Computed values

Q: What does scalar-relativistic ωB97M-V give for a two-atom system of uncharged Mn and Tl in free space (lowest state found, referenced to the free atoms) (remark: not checked against measurements; lacks spin-orbit coupling, which matters here)?
A: The interaction energy (1.6 Å apart) is 17.02 eV, the interaction energy (1.8 Å apart) is 7.607 eV, the interaction energy (2 Å apart) is 3.334 eV, the interaction energy (2.2 Å apart) is 1.219 eV, the interaction energy (2.4 Å apart) is 0.244 eV and the interaction energy (2.6 Å apart) is -0.174 eV.

Q: What does scalar-relativistic MP2 give for a two-atom system of uncharged Ar and I in free space (lowest state found, referenced to the free atoms) (remark: not checked against measurements)?
A: The interaction energy (1.5 Å apart) is 28.97 eV, the interaction energy (1.6 Å apart) is 20.66 eV, the interaction energy (1.8 Å apart) is 10.84 eV, the interaction energy (2 Å apart) is 5.634 eV, the interaction energy (2.2 Å apart) is 2.876 eV and the interaction energy (2.4 Å apart) is 1.435 eV.

Q: What does scalar-relativistic r2SCAN give for an isolated pair of neutral Ne and K atoms (lowest electronic state found, relative to the separate atoms) (remark: not checked against measurements)?
A: The interaction energy (0.4 Å apart) is 911.8 eV, the interaction energy (0.45 Å apart) is 689.8 eV, the interaction energy (0.5 Å apart) is 515.9 eV, the interaction energy (0.6 Å apart) is 288.0 eV, the interaction energy (0.7 Å apart) is 168.8 eV and the interaction energy (0.8 Å apart) is 105.3 eV.

Q: What does scalar-relativistic ωB97M-V give for a two-atom system of uncharged Kr and Pb in free space (lowest state found, referenced to the free atoms) (remark: not checked against measurements; lacks spin-orbit coupling, which matters here)?
A: The interaction energy (1.8 Å apart) is 13.55 eV, the interaction energy (2 Å apart) is 6.651 eV, the interaction energy (2.2 Å apart) is 3.193 eV, the interaction energy (2.4 Å apart) is 1.460 eV, the interaction energy (2.6 Å apart) is 0.605 eV and the interaction energy (2.8 Å apart) is 0.198 eV.

Task: estimate the scalar-relativistic ωB97M-V result for a two-atom system of uncharged Te and Os in free space (lowest state found, referenced to the free atoms) (remark: not checked against measurements; lacks spin-orbit coupling, which matters here).
Answer: interaction energy (1.2 Å apart) 131.0 eV, interaction energy (1.3 Å apart) 85.69 eV, interaction energy (1.4 Å apart) 54.98 eV, interaction energy (1.5 Å apart) 34.41 eV, interaction energy (1.6 Å apart) 20.94 eV and interaction energy (1.8 Å apart) 6.452 eV

Q: What does scalar-relativistic MP2 give for a two-atom system of uncharged Cl and Au in free space (lowest state found, referenced to the free atoms) (remark: not checked against measurements; less sure, as one determinant describes the pair poorly)?
A: The interaction energy (0.7 Å apart) is 624.6 eV.

Q: What does scalar-relativistic LDA give for a two-atom system of uncharged Co and Mo in free space (lowest state found, referenced to the free atoms) (remark: not checked against measurements)?
A: The interaction energy (0.25 Å apart) is 11443.5 eV, the interaction energy (0.3 Å apart) is 7374.8 eV, the interaction energy (0.35 Å apart) is 4930.5 eV, the interaction energy (0.4 Å apart) is 3431.8 eV, the interaction energy (0.45 Å apart) is 2444.0 eV and the interaction energy (0.5 Å apart) is 1784.1 eV.

Task: estimate the scalar-relativistic r2SCAN result for a two-atom system of uncharged Li and Mn in free space (lowest state found, referenced to the free atoms) (remark: not checked against measurements).
Answer: interaction energy (0.3 Å apart) 704.1 eV, interaction energy (0.35 Å apart) 478.0 eV, interaction energy (0.4 Å apart) 336.4 eV, interaction energy (0.45 Å apart) 244.6 eV, interaction energy (0.5 Å apart) 183.0 eV and interaction energy (0.6 Å apart) 108.1 eV

Q: What does scalar-relativistic LDA give for a two-atom system of uncharged C and Ca in free space (lowest state found, referenced to the free atoms) (remark: not checked against measurements)?
A: The interaction energy (0.35 Å apart) is 806.2 eV, the interaction energy (0.4 Å apart) is 580.2 eV, the interaction energy (0.45 Å apart) is 432.4 eV, the interaction energy (0.5 Å apart) is 330.6 eV, the interaction energy (0.6 Å apart) is 196.6 eV and the interaction energy (0.7 Å apart) is 113.3 eV.

Task: estimate the scalar-relativistic MP2 result for an isolated pair of neutral Na and As atoms (lowest electronic state found, relative to the separate atoms) (remark: not checked against measurements).
Answer: interaction energy (1.8 Å apart) 3.296 eV, interaction energy (2 Å apart) 1.203 eV, interaction energy (2.2 Å apart) -0.111 eV and interaction energy (2.4 Å apart) -0.739 eV

Task: estimate the scalar-relativistic Hartree-Fock result for an isolated pair of neutral B and Ca atoms (lowest electronic state found, relative to the separate atoms) (remark: not checked against measurements).
Answer: interaction energy (0.35 Å apart) 709.0 eV, interaction energy (0.4 Å apart) 511.2 eV, interaction energy (0.45 Å apart) 382.5 eV, interaction energy (0.5 Å apart) 295.5 eV, interaction energy (0.6 Å apart) 185.6 eV and interaction energy (0.7 Å apart) 116.6 eV

Task: estimate the scalar-relativistic CCSD(T) result for a two-atom system of uncharged N and Hg in free space (lowest state found, referenced to the free atoms) (remark: not checked against measurements).
Answer: interaction energy (0.5 Å apart) 884.7 eV, interaction energy (0.6 Å apart) 490.9 eV, interaction energy (0.7 Å apart) 280.4 eV, interaction energy (0.8 Å apart) 165.9 eV, interaction energy (0.9 Å apart) 101.2 eV and interaction energy (1 Å apart) 62.85 eV

Task: estimate the scalar-relativistic MP2 result for a two-atom system of uncharged Ti and Cs in free space (lowest state found, referenced to the free atoms) (remark: not checked against measurements).
Answer: interaction energy (1.5 Å apart) 27.68 eV, interaction energy (1.6 Å apart) 19.27 eV, interaction energy (1.8 Å apart) 9.229 eV, interaction energy (2 Å apart) 4.370 eV, interaction energy (2.2 Å apart) 2.304 eV and interaction energy (2.8 Å apart) 0.241 eV

Task: estimate the scalar-relativistic r2SCAN result for a two-atom system of uncharged Mg and Ge in free space (lowest state found, referenced to the free atoms) (remark: not checked against measurements).
Answer: interaction energy (0.5 Å apart) 767.6 eV, interaction energy (0.6 Å apart) 452.7 eV, interaction energy (0.7 Å apart) 269.8 eV, interaction energy (0.8 Å apart) 160.3 eV, interaction energy (0.9 Å apart) 98.10 eV and interaction energy (1 Å apart) 62.59 eV

Task: estimate the scalar-relativistic MP2 result for a two-atom system of uncharged O and Mo in free space (lowest state found, referenced to the free atoms) (remark: not checked against measurements).
Answer: interaction energy (0.3 Å apart) 2659.8 eV, interaction energy (0.35 Å apart) 1804.5 eV, interaction energy (0.4 Å apart) 1269.9 eV, interaction energy (0.45 Å apart) 922.7 eV, interaction energy (0.5 Å apart) 685.7 eV and interaction energy (0.6 Å apart) 385.5 eV

Q: What does scalar-relativistic MP2 give for a two-atom system of uncharged Mo and Lu in free space (lowest state found, referenced to the free atoms) (remark: not checked against measurements; less sure, as one determinant describes the pair poorly)?
A: The interaction energy (1.8 Å apart) is 1.249 eV and the interaction energy (2 Å apart) is -0.951 eV.